Calculated properties

When YFe3IrAs12 [R-3] is calculated with r2SCAN, the formation energy from the elements is -0.38 eV/atom. We ran r2SCAN on Ba2AgBi [Fm-3m] and found that its K_0 is 29 GPa. We ran r2SCAN on the (210) surface of Sc3Ru4Sn [P4/mmm] and found that its surface energy per unit area is 2.08 J/m^2. We ran r2SCAN on scheelite-type lead(II) tungstate (temperature: 300) and found that its lattice thermal conductivity along [001] at 300 K obtained by solving the BTE with r2SCAN force constants is 1.37 W m-1 K-1. When GeSb3O6 [P21] is calculated with Meep, on r²SCAN+rVV10 with the gap of HSE06, the wire grid polarizer contrast ratio at 193 nm is 46.6 dB and the optical transmission through the wire-grid polarizer (WGP) at 193 nm is 27 %. When Hf3Se [Cmcm] is calculated with r2SCAN, the computed electronic band gap is 0.00 eV. When a Hf2TaPt6(0 0 1) slab [Cmcm] is calculated with r2SCAN, the surface energy per unit area is 1.70 J/m^2. When Sc3ReN4 [Pm-3m] is calculated with PBEsol, the modulus of rigidity is 152 GPa and the Young modulus is 381 GPa. We ran r²SCAN+rVV10 on Tl3TaS2 [R3m] and found that its intermediate-to-maximum principal plasma frequency ratio is 1, its flat-surface solar absorptance is 35 %, its visible light transmittance of a film 10 nm thick is 50 %, its plasmonic quality factor −ε_1/ε_2 at 633 nm is 1.02, its R(633 nm) is 58 % and its polarization-dependent reflectance difference (633 nm) is 50 points. When calcium pyroniobate [Cc] is calculated with r2SCAN, the K_0 is 144 GPa. When a Cu5Al9TiS20(1 1 1) slab [Cm] is calculated with r2SCAN, the surface energy per unit area is 0.59 J/m^2. When LiZnTaO4 [P4322] is calculated with r²SCANh, the average volume per atom is 11.0 Å³/atom. We ran r2SCAN on LuVSe2 [R-3m] and found that its modulus of rigidity is 40 GPa and its Young modulus is 103 GPa. We ran r²SCAN+rVV10 on HfSiTe [P4/nmm] and found that its modulus of rigidity is 43 GPa and its Young modulus is 102 GPa. We ran r²SCAN+rVV10 on a CuGaTeSe(2 0 -1) slab [Cc] and found that its surface energy per unit area is 0.52 J/m^2. When YZr2N3 [P-3m1] is calculated with PBEsol, the calculated density is 6.93 g/cm³, the decomposition energy (negative if stable) is 31 meV/atom and the electronic density of states at the Fermi level N(E_F) is 0.25 per eV per atom. When Pb3Ti4SnW4O24 [P1] is calculated with r2SCAN, the net magnetic moment μ is 0.00 Bohr magnetons per atom. We ran Boltzmann equation in r²SCAN on Li2LuYFe2H12 [P-4m2] (temperature: 300) and found that its average lattice thermal conductivity at 300 K (r2SCAN) is 4.18 W m-1 K-1, its κ_lat along the lowest-conductivity axis (T = 300 K, BTE, r²SCAN) is 3.74 W m-1 K-1, its ratio of κ_L in the most conductive direction to that in the least conductive at 300 K (Boltzmann transport, r²SCAN) is 1.18, its mean phonon Γ/ω (r2SCAN, 300 K) is 3.6 % and its relative coherence contribution to the lattice thermal conductivity at 300 K (BTE, r2SCAN) is 5.00 %. We ran r²SCAN+rVV10 on OF2 [Aea2] and found that its computed electronic band gap is 3.45 eV. When ErLuH2O2 [P-4m2] (temperature: 300, grain: 20) is calculated with Boltzmann equation in r²SCAN, the mean κ_lat at T = 300 K obtained by solving the phonon Boltzmann equation with r2SCAN force constants is 30.54 W m-1 K-1, the κ_lat along the lowest-conductivity axis (T = 300 K, BTE, r²SCAN) is 29.53 W m-1 K-1, the ratio of κ_L in the most conductive direction to that in the least conductive at 300 K (Boltzmann transport, r²SCAN) is 1.05, the mean relative phonon linewidth at 300 K (BTE, r2SCAN) is 0.90 %, the relative coherence contribution to the lattice thermal conductivity at 300 K (BTE, r2SCAN) is 0.00 % and the isotropically averaged lattice contribution to the thermal conductivity for a crystallite size of 20 nm at 300 K (DFT, r2SCAN) is 7.8 W m-1 K-1. We ran r2SCAN on Mn3Al [Pm-3m] and found that its calculated density is 5.68 g/cm³, its decomposition energy (negative if stable) is 41 meV/atom, its atomization energy per atom is 3.46 eV/atom and its electronic density of states at the Fermi level N(E_F) is 0.70 per eV per atom. When α-stannous oxide [P4/nmm] is calculated with r²SCAN with the gap of HSE06, with independent particles, the 248 nm k value of the film is 1.68 and the real part of the film's complex refractive index at 248 nm is 2.58. We ran r2SCAN on LaGaN2 [Pbca] and found that its computed E_g^dir is 2.36 eV. When NaGaTe2 [I-42d] is calculated with r²SCAN+rVV10, the formation energy from the elements is -0.69 eV/atom.